DFT results

Compound & Space group & Case & Method & Remark & Quadrupole coupling eQVzz/h of ¹⁷O [MHz] & Net spin on the atom (in its Voronoi cell) [electrons] \\
\hline
baddeleyite (zirconium oxide) & - & vacant oxygen site adjacent to a calcium substitutional on zirconium, charge -1, spin 1/2, on the O site with 3 Zr at a mean 2.09 Å, about C1 symmetry, nucleus: O with 4 Zr at 2.10 to 2.27 Å, 4.97 Å from the atom with the most spin & r2SCAN on HSE06 geometries & - & -0.74 & 0.010 \\
monoclinic HfO2 & P21/c & S on O's site next to a vacancy of O, charge +1, spin 1/2, on the O site with 3 Hf at a mean 2.08 Å and the O site with 3 Hf at a mean 2.08 Å, about C1 symmetry, nucleus: O with 4 Hf at 2.10 to 2.29 Å, 2.15 Å from the atom with the most spin & r2SCAN on HSE06 geometries & - & 0.81 & 0.061 \\
α-Al2O3 & R-3c & Se on O's site, charge +1, spin 1/2, about C2 symmetry, nucleus: O with 4 Al at 1.89 to 2.05 Å, 2.72 Å from the atom with the most spin, mean of 2 alike & r2SCAN on HSE06 geometries & this charge is never the stable one & 1.96 & 0.086 \\
quartz (silicon dioxide) & P3_221, No. 154 & sodium in an interstitial position adjacent to a magnesium substitutional on silicon, charge 0, spin 1/2, about C1 symmetry, nucleus: O with 1 Si at 1.64 Å, 1 Mg at 1.97 Å and 1 Na at 2.46 Å, with the most spin & r2SCAN on HSE06 geometries & - & -7.27 & 0.493 \\